Simulation summary

1. 2-atom Pt cluster on the bare m-HfO2(-111) surface, lowest-energy structure found, unreacted with the surface: rev-vdW-DF2 (remark: the same calculation in r2SCAN+rVV10 missed its lab check; rests on an intact structure that is metastable against reacting with the surface; a lower structure may have been missed) average adatom–adatom binding energy per atom of the cluster, isolated-adatom reference (positive = attractive) 0.56 eV, ΔE for detaching one adatom to infinite separation on the surface 1.12 eV